Task: estimate the DFT (PBE) result for RbK3Cl4 [Pm-3m].
Answer: mixing enthalpy with respect to Fm-3m KCl and Fm-3m RbCl 7.048 meV/atom